DFT results

quartz (SiO2) in P3121, #152, ε_biax = +1.5% in the (0001) plane / PET-OMAD-S (machine-learned potential) / total energy per atom referenced to zero strain: 1.456 meV per atom / mean in-plane normal stress in the tension-positive convention: 1.184 GPa
ordered Hg0.5Zn0.5S0.875Se0.125 in P3m1, #156, -4.5% axial strain in the [0001] direction / PET-OMat-S (machine-learned potential) / total energy per atom referenced to zero strain: 12.87 meV per atom / uniaxial stress (+ tensile, − compressive): -3.674 GPa
ordered Sc0.8In0.2N in C2/m, #12, +1% axial strain in the [100] direction / PET-OMat-S (machine-learned potential) / total energy per atom referenced to zero strain: 1.231 meV per atom / uniaxial stress (+ tensile, − compressive): 3.338 GPa
ordered PbS0.75Se0.25 in Cmmm, #65, +3% equibiaxial strain in (001), other strain components zero / HSE (remark: doubtful: it includes the strain energy of another functional's geometry) / total energy per atom referenced to zero strain: 32.74 meV per atom
CoNiGeSi in P21, #4, ε_biax = -1% in the (100) plane / MS2 (remark: doubtful: it includes the strain energy of another functional's geometry) / total energy per atom referenced to zero strain: -5.032 meV per atom
Al2GaBAs4 in P-42m, +1.2% biaxial strain in the (001) plane / MACE-MPA-0 (machine-learned potential) / total energy per atom referenced to zero strain: 1.928 meV per atom / mean in-plane normal stress in the tension-positive convention: 1.216 GPa
indium copper oxide (InCu7O4) in P2/m, #10, ε_biax = -1.5% in the (100) plane / MACE-MPA-0 (machine-learned potential) / total energy per atom referenced to zero strain: 0.947 meV per atom / mean in-plane normal stress in the tension-positive convention: -0.687 GPa
tantalum niobium oxide (TaNbO5) in Pm, #6, ε_biax = +1.2% in the (010) plane / GGA-PBE / total energy per atom referenced to zero strain: 5.475 meV per atom / mean in-plane normal stress in the tension-positive convention: 5.197 GPa
nickel boride (Ni4B3) in C2/c, #15, ε_biax = +3% in the (100) plane / PET-OMAD-S (machine-learned potential) / total energy per atom referenced to zero strain: 14.24 meV per atom / mean in-plane normal stress in the tension-positive convention: 9.005 GPa
coccinite (HgI2), +2.4% equibiaxial strain in (001), other strain components zero / PET-OMAD-S+D3(BJ) (machine-learned potential) / total energy per atom referenced to zero strain: 5.529 meV per atom / mean in-plane normal stress in the tension-positive convention: 0.939 GPa
ordered Hf0.75Ti0.25N in Cmmm, #65, +2% equibiaxial strain in (100), other strain components zero / MACE-MPA-0 (machine-learned potential) / total energy per atom referenced to zero strain: 16.79 meV per atom / mean in-plane normal stress in the tension-positive convention: 11.43 GPa
Sn4Se3S5 in Cm, +0.75% biaxial strain in the (001) plane / PET-MAD-S 1.6+D3(BJ) (machine-learned potential) / total energy per atom referenced to zero strain: 1.263 meV per atom / mean in-plane normal stress in the tension-positive convention: 1.101 GPa